Computed values

crystal  symmetry  case  theory  remark  average electron effective mass [m0]  experimental value
monoclinic C22H18B2  P21/c  at 4 GPa  vdW-DF2  -  1.50  -
Y3GaO6  Cmc21  -  GGA-PBEsol  -  0.46  -
2H-YCuO2  -  -  LDA  -  0.69  -
cubic WO3  -  at 5 GPa  LDA  doubtful  0.23  WO3 (P21/c) at ambient pressure: electron mass 0.9 m_e (298 K, approximate value)
tetragonal LiSr2AuO4  P4/mmm  -  HSE06  -  0.94  -
tetragonal Na2TlNbO4  I-42m  +2% biaxial strain in the (110) plane, other dimensions held  optB86b-vdW  -  0.69  -
tetragonal MgC2  P42/mnm  +0.75% biaxial strain in the (110) plane  vdW-DF-C09  -  0.43  -
tetragonal Ta4Ir5P5  I-4  -  GGA-PBEsol  -  0.37  -
cubic ordered ZnS0.25Te0.75  P-43m  -  PBEsol+D3(BJ)  -  0.10  -
wurtzite GaP  P63mc  +3.38% shear strain between [1-100] and [11-20]  HSE06  -  0.32  unstrained GaP (zincblende, F-43m): electron mass 0.35 m_e (X minimum)
C5H13O3P  P21/c  at 2 GPa  rVV10  -  0.69  -
monoclinic CsHS  P21/m  -  r²SCAN  -  0.41  -
triclinic Na2H16SO12  P-1  +2.25% biaxial strain in the (001) plane  rVV10  -  0.51  -
tetragonal ordered Ba0.5Sr0.5Se0.75Te0.25  I4/mmm  at 6 GPa  TM  -  0.35  -
rhombohedral BaTl2MoWO8  R3m  -  GAM  doubtful  1.55  -
monoclinic Ca2ScAgS4  P2/m  +2.4% uniaxial strain along [100], other dimensions held  GGA-PBEsol  doubtful: the gap is so narrow that the bands may be inverted  0.55  -
trigonal In2Al4As3P3  P3m1  -  GGA-PBEsol  -  0.34  -
monoclinic C10H10Cl4N2Pt  C2/m  -  rVV10  -  2.69  -
orthorhombic ordered Cd0.25Zn0.75Se0.75Te0.25  Imm2  -  GAM  -  0.07  -
Ca3SO6  R-3  -  GGA-PBEsol  -  0.93  -
tetragonal Tl2NbO3F  I4mm  -  r²SCAN  doubtful  0.48  -
monoclinic ZrGeO4  C2/m  -  GGA-PBEsol  -  0.58  -
tetragonal La4Cu4O4SSe3  P4mm  +0.8% uniaxial strain along [110]  r²SCAN  -  0.56  -
C5H6N2O5  P-1  at 2 GPa  LDA  doubtful  3.40  -
monoclinic AlNbO4  C2/m  -0.75% uniaxial strain along [010]  r²SCAN  doubtful  1.37  -
tetragonal CS2  P42/mnm  -  GLLB-SC  -  1.79  -
tetragonal Cd7STe6  I-4m2  -  mBEEF  -  0.10  -
cubic Cs2LiNF6  Fm-3m  at 3 GPa  HSE06  -  1.65  -
monoclinic ordered Sn0.75Si0.25SSe  P2/m  -0.75% biaxial strain in the (100) plane  r2SCAN+D3(BJ)  -  0.38  -
cubic K3SeO4F  P-43m  on the lattice of K3TeO4F  TASK  -  1.43  -
monoclinic ordered Rb1.5K0.5CuP  Pm  -  AM05  -  0.37  -
monoclinic TeAsI  P21/m  -  LDA  -  0.22  -